{"formula": "B2SbP", "sg": "P-4m2", "xc": "PBEsol+D3(BJ)", "remark": "doubtful: it includes the strain energy of another functional's geometry", "mixing energy relative to BP and BSb in the F-43m structure [meV per atom]": 123.3}